Simulation summary

Formula, Space group, System, Method, Remark, Result
wolframite-type zinc molybdate, -, -, GGA-PBEsol, doubtful: two programs disagree under PBEsol, extinction coefficient at 193 nm 1.020
Mg4SSe2Te, No. 40, -, N12, -, extinction coefficient at 193 nm 1.911; long-wavelength refractive index (mean over directions) 2.177
PdGeS, Pca21, -, GGA-PBEsol, -, extinction coefficient at 193 nm 1.779
Au2ZnSiS3Se, Cm, -, GGA-PBEsol, doubtful: it relaxed to a cell whose proportions differ from the given one's by over 8%, extinction coefficient at 193 nm 1.821
SrRhO3, No. 194, -, MS-B86bl, doubtful, extinction coefficient at 193 nm 1.352
ScB3N4, No. 215, P-42m-ordered, HSE, doubtful: a label or description may not fit the structure that was computed, extinction coefficient at 193 nm 0.598
Be6CdHgTe8, No. 216, -, GGA-PBEsol, -, extinction coefficient at 193 nm 2.545; birefringence (extraordinary less ordinary index) 0.000
Au6InSn, No. 187, -, r²SCAN, -, extinction coefficient at 193 nm 1.688
BiAlCl6, R-3, -, r²SCAN, doubtful: two programs disagree under PBEsol, extinction coefficient at 193 nm 0.836
KNbO3 (potassium niobate), No. 221, uniaxial strain ∥ [001]: +3%, GGA-PBEsol, doubtful: two programs disagree under PBEsol, extinction coefficient at 193 nm 0.519
PbBi2Ta2O9, No. 139, -, GGA-PBEsol, -, extinction coefficient at 193 nm 2.254
Be4ZnTe5, No. 119, -, GGA-PBEsol, -, extinction coefficient at 193 nm 2.769
Mg2Nb2O7, No. 12, -, GGA-PBEsol, -, extinction coefficient at 193 nm 0.807
Mg3ZnSTe3, R3m, -, GGA-PBEsol, -, extinction coefficient at 193 nm 2.446
CaZrO3 (calcium zirconate), No. 38, -, r²SCAN, -, extinction coefficient at 193 nm 1.250
Lu2Pt2O7, Fd-3m, -, r²SCAN, doubtful: two programs disagree under PBEsol, extinction coefficient at 193 nm 1.242
PbZrS3, No. 221, -, GGA-PBEsol, -, extinction coefficient at 193 nm 1.382; birefringence (extraordinary less ordinary index) 0.000
Ca2SnSe4, No. 65, -, GGA-PBEsol, -, extinction coefficient at 193 nm 2.280
Hf2ZrSiO8, No. 111, -, GGA-PBEsol, doubtful: two programs disagree under PBEsol, extinction coefficient at 193 nm 0.791
MgLa2ZrO6, No. 148, -, GGA-PBEsol, -, extinction coefficient at 193 nm 1.068
CuHSe, No. 40, -, GGA-PBEsol, -, extinction coefficient at 193 nm 1.774
K2MoF6, No. 164, -, r²SCAN, doubtful: two programs disagree under PBEsol, extinction coefficient at 193 nm 0.145
Cu2ZnSiSSe3, No. 8, -, GGA-PBEsol, -, extinction coefficient at 193 nm 2.081
Sc6TeO12, R-3, at 12 GPa, r²SCAN, doubtful: two programs disagree under PBEsol, extinction coefficient at 193 nm 0.770